Calculated properties

ZrHg3 intermetallic (space group Pm-3m)
functional: r²SCAN
phonon energy below which half of the resistivity at 77 K lies: 7.1 meV